{"formula": "alpha-titanium", "sg": "P6₃/mmc", "case": "(101̄1) surface plane, 15.4 Å slab", "xc": "r²SCAN", "DOS within ~0.2 eV of E_F [states/eV per atom]": 1.336}
{"formula": "Cd₃AsI₃", "sg": "Pm", "xc": "DD-r²SCANH", "calculated maximum gap around the Fermi energy [eV]": 2.343, "calculated HOMO-LUMO energy gap ΔE_HL [eV]": 2.343}
{"formula": "KBa3Nb4O12", "sg": "P4/mmm", "case": "C substituting for O (site 3 of 3), 1 in 24", "xc": "HSE06", "remark": "doubtful", "substitution energy [eV]": 5.74}
{"formula": "intermetallic CaMg₃", "sg": "P6₃/mmc", "case": "Sr_Ca defect, on 1 of 12 sublattice sites", "xc": "HSE06", "DOS within ~0.4 eV of E_F [states/eV per atom]": 0.489}